Simulation summary

PBE+U gives Sr3MnGe5O14 [P321] a formation enthalpy of -2.5 eV atom⁻¹.
MACE-MPA-0 (machine-learned potential) gives GaScAl2O6 (gallium scandium aluminum oxide) [I-42m, No. 121] a formation enthalpy of -2.7 eV atom⁻¹.
DFT-PBE predicts that Ba2FeNbO6 [P4/mmm] (spins ferromagnetic) has a formation enthalpy of -2.5 eV atom⁻¹.
DFT-PBE gives Hf4Ti4Co7In15 [Imm2] a formation enthalpy of -0.1 eV atom⁻¹.
DFT-PBE gives HgSiSb2 [P4/mmm, No. 123] (remark: doubtful: it includes the strain energy of another functional's geometry) a formation enthalpy of 0.4 eV atom⁻¹.
DFT-PBE predicts that Ta3Co3GeSi2 [P-6, No. 174] (remark: doubtful: it includes the strain energy of another functional's geometry) has a formation enthalpy of -0.5 eV atom⁻¹.
DFT (LDA) predicts that Zr2Sn2SSe7 [Cm] (remark: doubtful: it includes the strain energy of another functional's geometry) has a formation enthalpy of -0.9 eV atom⁻¹.
DFT (LDA) predicts that HgSnSb2Te5 [P3m1, No. 156] has a formation enthalpy of -0.1 eV atom⁻¹.